DFT results

| crystal | system | functional | remark | result |
|---|---|---|---|---|
| first transition state in the aqueous cleavage of the Si-O bond of Si(OSiH3)F2-OSiH3 (a cluster model of SiO2) by water (helped by acetic acid) | 3 further explicit waters, etchant at 1 mol/L, associative path; at this point: Si-O forms | ωB97M-V/SMD//B3LYP-D4 | - | Si-O Wiberg bond order (bond to the leaving group) 0.76; IAO charge on the central Si atom 2.01 e; leaving-oxygen IAO charge -1.01 e; Wiberg bond index (WBI) for the incipient Si–O bond 0.21 |
| Fe–Ta pair (neutral atoms, isolated) | energetically lowest electronic state obtained | scalar-relativistic r2SCAN | - | gap from the lowest to the next electron configuration found with the atoms 0.3 Å apart 0.74 eV; gap from the lowest to the next electron configuration found with the atoms 0.4 Å apart 0.38 eV; gap from the lowest to the next electron configuration found with the atoms 0.45 Å apart 0.17 eV; gap from the lowest to the next electron configuration found with the atoms 0.6 Å apart 0.07 eV; gap from the lowest to the next electron configuration found with the atoms 0.7 Å apart 0.29 eV; gap from the lowest to the next electron configuration found with the atoms 0.8 Å apart 0.49 eV |
| low-density a-InGaZnO₄ (ρ = 4.75 g/cm³) | O atom (bonded to 2 In and 1 Ga; 3.35 Å from the defect) at interstitial H (charge +1; as a hydroxyl; nearest metals In at 2.7 Å, In at 2.8 Å, Zn at 2.9 Å, In at 3.2 Å and In at 3.6 Å) | r²SCAN | such values missed their lab check; a learned potential made the glass; includes a lasting rearrangement of the glass; the sign means little, as η is near 1 | ¹⁷O quadrupolar coupling constant C_Q 3.76 MHz; quadrupolar asymmetry 0.97 |
| aqueous cleavage of the Si-As bond of SiH2(OH)-AsH2 (a cluster model of arsenic-doped silicon) by HF2⁻ | 1 M etchant, 3 more waters treated explicitly, associative channel | ωB97M-V/C-PCM//B3LYP-D4 | this method missed its lab check | free energy of the pre-reaction complex with respect to the isolated reactants at 25 °C 21.0 kJ mol⁻¹; free energy of the Si–F bond-forming transition state TS1 relative to the isolated reactants at 25 °C 48.0 kJ mol⁻¹; G(adduct intermediate) − G(separated reactants) at 25 °C 27.8 kJ mol⁻¹; G(TS2) − G(separated reactants) for Si–As bond breaking with H transfer at 25 °C 25.0 kJ mol⁻¹; G_rel of the product complex (25 °C, reference: infinitely separated reactants) -77.0 kJ mol⁻¹ |
| zincblende Al₀.₇₅Sc₀.₂₅N containing substitutional Zn (2.08 at.%, cation basis) and O (2.08 at.%, anion basis) | σ = 0, single SQS configuration, Al₃₅Sc₁₂ZnN₄₇O | HSE06 on r2SCAN+rVV10 geometries | not checked against measurements | valence-band maximum relative to that of the wurtzite phase, aligned at the anions -0.06 eV; conduction-band offset relative to the wurtzite phase, aligned at the anions -0.80 eV |
| 180° DW on (31-40) in wurtzite-type ZnS | array of kinks spaced 3.5 cells apart on an IDB*, wall moves as the kinks move, -4% equibiaxial strain in the (0001) plane | r2SCAN+rVV10 | not checked against measurements; small changes of the gap are unreliable | theoretical electronic band gap (of a single domain, on the supercell's k-mesh) 2.67 eV; theoretical electronic band gap (with the walls, on the supercell's k-mesh) 2.75 eV; VBM energy measured from the VBM of a single domain 0.01 eV; ΔEc relative to a single domain 0.08 eV |
| amorphous In-Ga-Zn oxide (In:Ga:Zn = 5:1:6) | O atom (bonded to 1 In and 3 Zn at 1.96 to 2.22 Å), defect-free, quenched sample 3 | LAK on r2SCAN geometries | such values missed their lab check; a learned potential made the glass | ¹⁷O quadrupolar coupling constant C_Q -1.24 MHz |
| cubic diamond (carbon) | substitutional Ru impurity (Ru_C), spin magnetic moments of 1 and 0 μB in charge states +1 and 0, respectively | HSE | such values missed their lab check | energy released on relaxing charge state +1 from the equilibrium geometry of charge state 0 to its own 0.05 eV; S (q = +1, from the q = 0 geometry) 0.57; ħω_eff, charge state q = +1, along the +1/0 configuration coordinate 93 meV; energy released on relaxing charge state 0 from the equilibrium geometry of charge state +1 to its own 0.06 eV; S (q = 0, from the q = +1 geometry) 0.61; ħω_eff, charge state q = 0, along the +1/0 configuration coordinate 101 meV |